Calculated properties

Ta_Rh at the Σ3 (112)[1-10] STGB in CsCl-type RhAl, 0.87 nm² per solute atom by DFT-PBEsol (remark: not checked against measurements) → segregation energy from a substitutional site in bulk RhAl (negative if bound) (most stable site) -1.21 eV